1. Zr(NEtMe)4 adsorbed on bare Al(111), adsorbed as the whole molecule, 0.69 per square nanometre: rev-vdW-DF2 shortest bond from adsorbate N to surface Al 1.99 Å
2. CH3CHCHNCH3 adsorbate on Al/Cu-terminated θ-phase CuAl2(101): rev-vdW-DF2 shortest N–Al bond length between adsorbate and surface 1.91 Å, shortest N–Cu bond length between adsorbate and surface 2.13 Å, longest C–C bond in the adsorbed species 1.49 Å, longest C-N bond length in the adsorbate 1.48 Å
3. NH3_ad on the CoAl(110) facet terminated by both Al and Co and already bearing Al(CH3) at a surface density of 6.6 nm⁻², 0.91 nm² of surface per periodic cell: rev-vdW-DF2 shortest N–Al bond length between adsorbate and surface 2.12 Å, longest N-H bond length in the adsorbate 1.03 Å